{"compound": "unsupported 2-cation-layer Hf₀.₅Zr₀.₅O₂ (010) slab cleaved from the centrosymmetric orthorhombic Pbcn phase", "system": "indexed on a 4.9 × 5.7 × 5.2 Å cell, Hf and Zr in alternate planes, bare", "method": "one-shot HSE06 on r2SCAN+rVV10 orbitals and geometries", "remark": "not checked against measurements; it may have no barrier to the lower form; only metastable", "E_surf (mean of both faces) [J/m^2]": 2.4, "energy above the bulk monoclinic (P21/c) polymorph [meV per cation]": 1987.5}
{"compound": "a free-standing (111) film of 5 cation layers cut from monoclinic (P21/c) ZrO2", "system": "with 6 H2O taken up on each face per 49 Å² cell", "method": "LDA on r2SCAN+rVV10 geometries", "remark": "the same calculation in r2SCAN+rVV10 missed its lab check", "E_surf (mean of both faces, relative to the crystal and free H2O at 0 K) [J/m^2]": -1.3, "adsorption energy per H₂O relative to the bare film (negative if favorable) [eV]": -1.424}
{"compound": "vacuum-separated HfO₂ (1̄01) slab containing 8 cation layers and constructed from the monoclinic structure (space group P21/c)", "system": "with 1 HF taken up on each face per 35 Å² cell", "method": "one-shot HSE06 on r2SCAN+rVV10 orbitals and geometries", "remark": "not checked against measurements", "E_surf (mean of both faces, relative to the crystal and free HF at 0 K) [J/m^2]": 0.3, "ΔE vs. bulk m-phase (P21/c) and free HF at 0 K [meV per cation]": 85.7, "adsorption energy per HF relative to the bare film (negative if favorable) [eV]": -2.503}